Computed values

bixbyite In2O3 (space group Ia-3), Rh on In's site, charge +1, spin 1/2, on the In site with 6 O at a mean 2.18 Å, about Ci symmetry, nucleus: Rh with 6 O at 1.99 to 2.05 Å, part of the defect and with the most spin; HSE06 (remark: transition-metal guests' couplings missed their lab check; the orbital term is left out, and may be large); ¹⁰³Rh principal hyperfine coupling of smallest magnitude: 10.7 MHz; intermediate-magnitude principal value of the ¹⁰³Rh hyperfine tensor: 18.3 MHz; ¹⁰³Rh principal hyperfine coupling of largest magnitude: 90.6 MHz; core-polarisation contribution to the isotropic ¹⁰³Rh hyperfine constant: 15.3 MHz
gas-phase ion-pair formation e⁻ + SeMe(NEt2) → SeMe⁻ + NEt2⁺ (rearranged) + e⁻; PBE0-D3(BJ)//ωB97X-D3(BJ) (remark: not checked against measurements); thermochemical threshold at 0 K: 5.45 eV
regular Si-O bond near the interface of SiO2 on the polar faces of Al0.25Ga0.75N, 1.4 Å into the amorphous SiO2 from interface 2, the N face, (000-1), of Al0.25Ga0.75N against SiO2, total charge 0, reaction: Si-O + H2 → Si-H + H-O; r²SCAN+rVV10 + transition-state theory with a kT/h prefactor (remark: one path at one site in one model; the bonds that change differ from those named; the reactants have a lower arrangement; not checked against measurements); base-10 logarithm of the zero-point-corrected forward rate in s⁻¹ at 125 °C: -25.5; base-10 logarithm of the zero-point-corrected forward rate in s⁻¹ at 400 °C: -9.6
(Si2O)≡Si• + S near the interface of HfO2/SiO2 on Si(001), depth 0.5 Å in the Si, lower (001) face against SiO2, interface 4; HISS (remark: one site in one model; a lower structure may be missing; the passivant also bonds to other atoms; its rebonding leaves an atom further out short of a bond; its depth differs with its charge; the same calculation in HSE06 missed its lab check); trap energy ET − EV for the 0/-1 transition, referenced to the Si valence band: 0.49 eV
amorphous Ga-Zn mixed oxide with a molar Ga-to-Zn ratio of 2:1, O atom (bonded to 2 Ga; 2.93 Å from the defect) at an O vacancy (charge 0; the missing O was bonded to 3 Ga; nearest metals Ga at 1.4 Å, Ga at 1.6 Å, Ga at 2.0 Å, Zn at 3.4 Å and Ga at 3.5 Å); LAK on r²SCAN geometries (remark: such values missed their lab check; a learned potential made the glass); ¹⁷O C_Q: -5.82 MHz
amorphous In-Zn mixed oxide with a molar In-to-Zn ratio of 1:5, Zn atom (bonded to 4 O at 1.93 to 2.28 Å), non-defective cell, melt-quench realization 4; HSE06 on r²SCAN geometries (remark: such values missed their lab check; a learned potential made the glass); ⁶⁷Zn C_Q: 25.7 MHz
(111) surface of germanium with every outermost atom terminated by a single hydrogen atom, etch step (*Ge)GeH2Cl + HCl(g) → *GeH + GeH2Cl2(g) (HCl breaking the last Ge-Ge back bond), A_cell = 1.25 nm²; HSE06-D3(BJ)//r²SCAN+rVV10 with a ωB97M-V cluster correction (remark: not checked against measurements); adsorption energy ΔE_ads of the unreacted species (more negative = more strongly bound): -0.23 eV; E_rxn (non-interacting products minus non-interacting reactants): 0.07 eV; energy change on forming the adsorbed products from the separated reactants: -0.25 eV; desorption energy of the gas-phase product: 0.32 eV
a-SiO2 (4.1 OH/nm²), band of the bend of OH bonded to Si (mixed with the Si-O stretch of OH bonded to Si; motion of the slab's own bonds; the 3rd highest in wavenumber of 3 such; one mode per cell) at the reacting site before the step (O)2Hf(NEtMe)2* + H2O → (O)2Hf(NEtMe)(OH)* + HNEtMe (earlier: Hf(NEtMe)4 binds at O-H and loses NEtMe as HNEtMe, then the grafted group loses NEtMe as HNEtMe to another O-H), 1.5 nm² per periodic cell; PBEsol (remark: not checked against measurements; one small patch, and a learned potential made the glass; less sure, as it couples to atoms that were held; rough, from few k-points); IR band intensity per simulation cell (sum over both field directions parallel to the surface): 340 km/mol
Mg-Hf co-doped wurtzite Al0.75Sc0.25N with 4.17% Mg and 4.17% Hf on the cation sites, cell relaxed to zero stress, single Al32Sc12Hf2Mg2N48 SQS, all units switched together via the layered hexagonal phase; r²SCAN+rVV10 (remark: this method missed its lab check; real films switch at far lower fields); intrinsic switching field from the maximum slope of the energy path, forward: 13.2 MV/cm; intrinsic Ec from the steepest slope of the path (backward): 11.9 MV/cm
bare Cu(111), surface Cu atom (bonded to 9 Cu, and to Sb of the adsorbate; level with the adsorbate-free surface's top heavy atom; one of 2 alike) beside intact adsorbed Sb(NMe2)3, coverage 1.14 per nm²; PBEsol ΔSCF on r²SCAN+rVV10 geometries (remark: its lab check passed, but had no case like this); binding energy of the Cu 2p3/2 photoemission line (zero at the Fermi level, calibrated using one measured line): 932.78 eV; ΔBE(Cu 2p3/2) vs. the substrate peak: -0.03 eV
rutile SnO2 (space group P42/mnm), Ar migration by the interstitial mechanism, path: the lowest for long-range travel along one line, charge 0; HSE06 (remark: not checked against measurements); migration barrier: 0.23 eV; migration volume ΔVm = ∂Em/∂P: 1.2 Å³; slope of migration energy vs. tensile biaxial strain in the (001) plane: -26 meV/%; lower limit over orientations of the slope of hopping barrier versus tensile strain, uniaxial loading along [100]: -7 meV/%; maximum strain derivative of the migration barrier over orientations, uniaxial stress along [100] (tensile strain positive): -4 meV/%
one excess Ca atom in hydrogenated a-SiCN at 21 at.% H, defect charge 0, energetically preferred site of each cell, arithmetic mean over cells; PBEsol on r²SCAN geometries (remark: not checked against measurements; the glass is a bond-switching model; the guest binds to a flaw of the glass in some cells; the glass settled further in some cells; this method may prefer other sites); incorporation energy with respect to bulk Ca: -2.83 eV; formation energy with μ_Ca set to the energy of an isolated Ca atom: -4.94 eV
zirconium monocarbide (space group Fm-3m), dissolved Mo, rich limits from the elemental reference phases or the onset of spontaneous vacancy formation, neglecting secondary compound phases; PBEsol on r²SCAN geometries (remark: not checked against measurements); equilibrium Ea for interstitial diffusion from the ground-state site, Zr-rich: 8.42 eV; equilibrium Ea for interstitial diffusion from the ground-state site, C-rich: 9.39 eV
H transfer from adsorbed (CH3)3CNH2 to the surface, leaving adsorbed CH3C(CH2)(CH3)NH2, on Ir(111) already bearing 1.9 MeCp ligands per square nanometer, slab cell with a surface area of 1.61 nm²; harmonic transition-state theory on rev-vdW-DF2 (remark: this method missed its lab check on clean surfaces' barriers; any barrier to entering the layer is left out; may be too fast, as any rise to the separated fragments isn't counted); log10 of the reactive uptake coefficient at 300 °C, excluding site blocking by the layer: -1.3
monoclinic HfO2 (space group P21/c), W on Hf's site next to Zr on Hf's site, charge +2, atom: W with 7 O at 1.87 to 2.19 Å, part of the defect; r²SCAN ΔSCF (remark: such values missed their lab check, which had only other elements); ΔEB(W 4f) relative to W_Hf (q = +2): -0.02 eV; initial-state component of the W 4f XPS chemical shift, referenced to tungsten substituting for hafnium in the +2 charge state: -0.02 eV; final-state contribution to the W 4f core-level shift relative to W on the Hf site in charge state +2: 0.00 eV
monoclinic ZrO2 (space group P21/c), N on O's site, threefold O site, charge -1, no free-carrier scattering, 1e20 defects/cm³, axes a < b < c; HSE06 (partly with r²SCAN force constants) + T-matrix and Boltzmann transport (remark: the same calculation in r2SCAN missed its lab check on dopants that give free carriers; the defect's scattering is probably a little low; the host's anharmonic force constants fit less well than usual); phonon thermal conductivity in the b direction at 300 K: 11.5 W/m-K